[r2SCAN+rVV10 with HSE06 band edges] ordered GeSe0.75S0.25 (space group P-1, triclinic), Al substitutional on Ge (AlGe), an ordered alloy, on the 2i site with 1 S + 2 Se neighbours at a mean 2.53 Å, with the pure elements as reservoirs (remark: not checked against measurements): formation energy with the Fermi level at midgap = -0.37 eV, lowest-formation-energy charge state at midgap = 0.00 e